cubic NbCuF$_6$ (Fm-3m, no. 225)
functional: SevenNet-l3i5+D3(BJ) (machine-learned potential)
remark: without LO-TO splitting
maximum zone-center phonon frequency (no LO-TO splitting): 601 cm-1